Simulation summary

an uncharged 180° domain wall in an SnS-type monolayer of Sn2STe (Sn and S above, Sn and Te below) (started on a row with a lower metal, two walls per 10 cells) was studied in PBEsol (remark: not checked against measurements; the wall may be at a saddle, and functionals differ widely), where its domain-wall energy per unit length (negative when stripes are favoured) equals 27.87 meV/Å, its DW thickness via the steepest gradient between neighbouring rows equals 4.9 Å and its max. polar off-centering between DWs divided by the monodomain value equals 0.99.